Computed values

| Crystal | Space group | Method | Energy of formation [eV/atom] |
|---|---|---|---|
| InSnPS | P3m1 | r2SCAN+rVV10 | -0.3 |
| Li4EuP2 | R-3m | DFT (r2SCAN) | -1.0 |